Calculated properties

| Compound | Functional | Result |
|---|---|---|
| S hop along Si²⁺-O-Si³⁺ at Si(001)/SiO$_{2}$ (interface model B, across site 19, ∠Si-O-Si = 148°, ε = +6.0%) | PET-MAD (a learned potential) | reaction energy of the hop 0.406 eV; activation energy for migration 1.02 eV |
| O adsorbed on monolayer Ti on Ag(111) | PET-MAD (a learned potential) | adsorption energy of atomic oxygen at 1/4 monolayer coverage -7.02 eV; O adsorption energy (θ = 1/4 → 1/2 ML) -6.95 eV; differential O chemisorption energy (1/2 → 1 ML) -6.14 eV; O–surface stretching frequency at 1/4 ML 454 cm^-1 |
| second configuration of the (21$\bar{3}$0) grain boundary in ruthenium | LDA (SIESTA, unrelaxed, basis: double-ζ polarised) | RA product 0.9796 fΩ m² |
| amorphous Ti$_{0.50}$(Si,Ge)0.50 contact on Si$_{0.5}$Ge$_{0.5}$ (sample 1) with As in place of the plane-1 Si atom at site 1 (adjacent to 1 Ti, 1 Ge and 3 Si) | PET-MAD (a learned potential, unrelaxed) | E$_{seg}$ relative to the bulk -0.145 eV |
| Pb hopping along Si⁰-Ge(for Si³⁺)-S(for O) at a Si(001)/SiO2 interface, model A (entry 1: Si-Si 2.39 Å, Si-O-Si 118°) at +2.5% strain | r2SCAN (CP2K, on a learned potential's structure) | E$_{form}$ vs. the atom in crystalline Si 2.43 eV; reaction energy of the hop -1.17 eV |
| B_i in the a-Ti$_{0.50}$(Si,Ge)0.50 layer of a contact to Si$_{0.5}$Ge$_{0.5}$ (site 3, coordination 3 Ti + 4 Ge + 1 Si, sample 16) | r2SCAN (VASP, relaxed) | E$_{seg}$ relative to the bulk 0.0926 eV; change in n-type Schottky barrier height 0.0185 eV; ΔV on dopant incorporation 9.91 Å3 |
| Σ5(210) grain boundary in copper with one carbon atom in interstice 1 and another replacing the host atom at the spacious site, in a 2-fold supercell | LDA (SIESTA, on a learned potential's structure, single-ζ) | RA product 0.8304 fΩ m² |
| Σ27(115) grain boundary in Rh with O at interstitial site 1 and substitutional Cl at the loose site | DFT-r2SCAN | E$_{seg}$ per defect -2.11 eV; specific grain-boundary energy -2.19 J/m^2; grain boundary excess volume 1.56 Å; RA product 0.6701 fΩ m² |
| O$_{2}$ on 1 ML Pt/Re(0001) (clean surface, -2% strain) | r2SCAN (VASP) | dissociation barrier of O$_{2}$ 0.41 eV; adsorption energy of dissociatively adsorbed O$_{2}$ -0.837 eV; φ of the starting surface before O$_{2}$ is added 5.00 eV |
| sulfur incorporated in the film on the Si site surrounded by 2 Ti and 3 Si atoms (site 1) in wide sample 3 of silicon contacted with amorphous Ti$_{0.50}$Si$_{0.50}$ | a tunnelling model on r2SCAN (VASP, unrelaxed) | log10(ρc [Ω·cm²]) -9.38 |
| Σ27(115) Cu GB with S_i in cavity 1 | LDA (CP2K, on a learned potential's structure, transmission mesh ang: 130) | RA product 0.6078 fΩ m² |
| substitutional B on Si site 1 of plane 5, with 4 Si nearest neighbors, in sample 1 of an amorphous Ti$_{0.50}$Si$_{0.50}$ contact to Si | a tunnelling model on r2SCAN (VASP, relaxed, k points: 6) | log10(ρc [Ω·cm²]) -9.34 |